First-principles data

We ran HISS on a Se vacancy with added O near the interface of amorphous Al2O3 on monolayer WSe2 (at a depth of 1.6 Å in single-layer WSe2 from interface 1) (remark: one site in one model; includes a wider rearrangement of the stack; not checked against measurements) and found that its passivation reaction energy (negative if exothermic) exchanging atoms with O2 molecules (Fermi level at mid-gap of monolayer WSe2) is -4.50 eV and its passivation reaction energy (negative if exothermic) from H2O, releasing H2 (Fermi level at mid-gap of monolayer WSe2) is -1.74 eV.